{"compound": "zircon-type DyAsO₄", "system": "(110) slab, 5.0-Å-thick slab", "method": "SOGGA", "remark": "doubtful: it includes the strain energy of another functional's geometry", "surface formation energy [J/m²]": 0.79}
{"compound": "intermetallic NbRuAu", "space_group": "Cmcm", "system": "(100) slab, 4.6-Å-thick slab", "method": "r2SCAN", "surface formation energy [J/m²]": 2.14}
{"compound": "Hf2TiSiC4", "space_group": "P3m1", "system": "(11-20) surface, 6.8 Å film", "method": "PBEsol", "surface formation energy [J/m²]": 1.75}
{"compound": "intermetallic Zr₂Co₃Al", "space_group": "P6₃/mmc", "system": "(10-10) slab, 4.4-Å-thick slab", "method": "HSE06", "remark": "doubtful: it includes the strain energy of another functional's geometry", "surface formation energy [J/m²]": 1.43}
{"compound": "intermetallic Ca₂NiCu", "space_group": "R3m", "system": "(11-20) slab, 4.0-Å-thick slab", "method": "PBEsol", "surface formation energy [J/m²]": 0.89}
{"compound": "zirconium chromium nitride (Zr₂CrN₃)", "space_group": "Immm", "system": "(010) slab, 6.7-Å-thick slab", "method": "HISS", "remark": "doubtful: it includes the strain energy of another functional's geometry", "surface formation energy [J/m²]": 1.25}
{"compound": "intermetallic Mg₂ZrIr₃", "space_group": "Cmmm", "system": "(010) slab, 13.4-Å-thick slab", "method": "optB88-vdW", "remark": "doubtful: it includes the strain energy of another functional's geometry", "surface formation energy [J/m²]": 2.21}
{"compound": "intermetallic MoRu", "space_group": "C2", "system": "(100) slab, 10.5-Å-thick slab", "method": "PET-OMat-S (machine-learned potential)", "surface formation energy [J/m²]": 2.60}
{"compound": "intermetallic HfAg₃", "space_group": "P4/nmm", "system": "(100) slab, 6.4-Å-thick slab", "method": "r2SCAN", "surface formation energy [J/m²]": 1.45}
{"compound": "intermetallic NbSn₂", "space_group": "I4/mcm", "system": "(101) slab, 4.3-Å-thick slab", "method": "PET-OMat-S (machine-learned potential)", "surface formation energy [J/m²]": 0.86}
{"compound": "cadmium tin selenide (Cd₄SnSe₅)", "space_group": "I4/mmm", "system": "(100) slab, 6.0-Å-thick slab", "method": "r2SCAN", "surface formation energy [J/m²]": 0.63}
{"compound": "intermetallic Pd₃InSn₂", "space_group": "Cmcm", "system": "(100) slab, 12.2-Å-thick slab", "method": "SOGGA", "remark": "doubtful: it includes the strain energy of another functional's geometry", "surface formation energy [J/m²]": 1.26}